- Li2PtH4 in I4/mmm: DFT-PBEsol volumetric mass density 5.484 g/cm^3, ⟨dNN⟩ 1.806 angstrom, a-axis length 4.746 angstrom, c-axis lattice parameter 5.727 angstrom, Li-site bond length averaged over the 8 nearest neighbours 2.206 angstrom
- WSTe in P-6m2: PBE+D3(BJ) volumetric mass density 9.258 g/cm^3, ⟨dNN⟩ 2.572 angstrom, a-axis length 3.312 angstrom, c-axis lattice parameter 12.97 angstrom, W-site bond length averaged over the 6 nearest neighbours 2.572 angstrom
- PtCuAl in Imm2: DFT-PBE volumetric mass density 11.40 g/cm^3, ⟨dNN⟩ 2.637 angstrom, a-axis length 2.816 angstrom, b-axis length 3.575 angstrom, c-axis lattice parameter 8.266 angstrom, Pt-site bond length averaged over the 12 nearest neighbours 2.706 angstrom
- GeBiSb3S7 in P3m1: r2SCAN+rVV10 volumetric mass density 5.045 g/cm^3, ⟨dNN⟩ 2.700 angstrom, a-axis length 3.903 angstrom, c-axis lattice parameter 21.74 angstrom, average distance from the S site to its first coordination shell 2.775 angstrom
- ordered Sn0.125Si0.875 in Pm: DFT-PBE volumetric mass density 2.964 g/cm^3, ⟨dNN⟩ 2.391 angstrom, a-axis length 6.532 angstrom, b-axis length 3.944 angstrom, c-axis lattice parameter 6.857 angstrom, interaxial angle β in the conventional cell 90.01 °
- LaZn2AlAs in P4/nmm: DFT-PBE volumetric mass density 5.950 g/cm^3, ⟨dNN⟩ 2.697 angstrom, a-axis length 4.567 angstrom, c-axis lattice parameter 9.945 angstrom, Al-site bond length averaged over the 5 nearest neighbours 2.578 angstrom
- LaSc5Al2O12 in Cm: DFT-r2SCAN volumetric mass density 4.319 g/cm^3, ⟨dNN⟩ 1.923 angstrom, a-axis length 10.83 angstrom, b-axis length 8.360 angstrom, c-axis lattice parameter 5.179 angstrom, interaxial angle β in the conventional cell 90.98 °
- Ba2MgS3 in P-6: DFT-PBE volumetric mass density 2.919 g/cm^3, ⟨dNN⟩ 2.618 angstrom, a-axis length 7.584 angstrom, c-axis lattice parameter 4.513 angstrom, Mg-site bond length averaged over the 3 nearest neighbours 2.380 angstrom